Task: estimate the PBEsol on HSE06 geometries result for Ti on Hf's site next to interstitial O in HfO2 [Pca21] (charge -1, spin 1/2, about C1 symmetry, nucleus: Hf with 8 O at 2.08 to 2.46 Å, 2.09 Å from the atom with the most spin) (remark: this charge is never the stable one; the electron may be partly the host's own; the isotropic part lacks core polarization).
Answer: ¹⁷⁷Hf isotropic hyperfine parameter a<sub>iso</sub> -18.4 MHz and ¹⁷⁷Hf anisotropic hyperfine parameter b (A∥ = a + 2b) 0.83 MHz